Computed values

TASK predicts that K3RbCdP2 in R3m, rhombohedral has a computed energy band gap of 2.6 eV.
DFT (PBEsol) predicts that KAgO2 in Pmmm, orthorhombic ((001) plane strained biaxially by -2%) has a computed energy band gap of 0.7 eV.
SOGGA predicts that CrPd6Au2 in C2/m, monoclinic (remark: not the ground state) has a computed energy band gap of 0.0 eV.
HSE06 hybrid DFT gives Hf6CN2 in P-31m, trigonal ((10-10) plane strained biaxially by -1%) a computed energy band gap of 0.0 eV.
RS-DDH gives Lu2C3N6 in C2/m a computed energy band gap of 4.2 eV.
r2SCAN meta-GGA predicts that 3R-LaCuO2 ((11-20) plane strained biaxially by -1.5%) has a computed energy band gap of 2.6 eV.
DFT (PBEsol) gives CrB-type scandium monosilicide in Cmcm, orthorhombic (under 2 GPa) a computed energy band gap of 0.0 eV. As measured, ScSi (Cmcm) at ambient pressure has a band gap of 0 eV (metallic, no gap).
AM05 gives tetragonal perovskite strontium stannate (under 3 GPa) a computed energy band gap of 1.8 eV. Measurements on SrSnO3 (Pnma) at ambient pressure find a band gap of 4.16 eV.